amorphous InGaZnO$_4$ with 2 F substituted for each O at 0.9 per nm², from the bare surface, recoil ejection of InF from the surface, kick along the outward normal to the group InF as a whole with ligands that it shared with its neighbours, which has 3 In-O and 1 F-Ga bonds to the surface and whose In lies 1.10 Å below the highest atom, 1.16 nm² cell at 0 K, one trajectory after a recoil of 13.1 eV | r2SCAN molecular dynamics (remark: a learned potential made the glass) | magnetic moment within the InF's atomic spheres (at 13.51 fs): 0.00 μB | magnetic moment within the InF's atomic spheres (at 24.61 fs): 0.00 μB | magnetic moment within the InF's atomic spheres (at 39.52 fs): 0.00 μB | magnetic moment within the InF's atomic spheres (at 55.83 fs): 0.30 μB | magnetic moment within the InF's atomic spheres (at 78.43 fs): 0.48 μB | magnetic moment within the InF's atomic spheres (at 102.43 fs): 0.44 μB